Calculated properties

reaction N2H4* → 2 NH2* on Ru(0001) precovered with 1.3 dmpd per nm², 1.59 nm² cell, dmpd: 2,4-dimethylpentadienyl; harmonic transition-state theory on rev-vdW-DF2 (remark: this method missed its lab check on clean surfaces' barriers; any barrier to entering the layer is left out); log10 of the reactive sticking coefficient at 300 °C, neglecting site blocking by the layer 0.0
the reaction HCOOH* → HCO* + OH* on Mo(110) precovered with 3.6 PF3 per nm², 1.12 nm² cell; harmonic transition-state theory on optB88-vdW//rev-vdW-DF2 (remark: the same calculation in rev-vdW-DF2 missed its lab check on clean surfaces' barriers; any barrier to entering the layer is left out); log10 of the reactive sticking coefficient at 300 °C, neglecting site blocking by the layer 0.0
O-O bond scission in adsorbed O2 to give 2 O* on Ir(211) precovered by 9.1 O nm⁻², 1.09 nm² cell; harmonic transition-state theory on r²SCAN+rVV10//rev-vdW-DF2 (remark: the same calculation in rev-vdW-DF2 missed its lab check on clean surfaces' barriers; the layer has a lower arrangement that the search missed; the layer rearranges into a higher form than its reference, and a lower one may exist; the search may have missed a lower arrangement of the layer; any barrier to entering the layer is left out); log10 of the reactive sticking coefficient at 300 °C, neglecting site blocking by the layer 0.0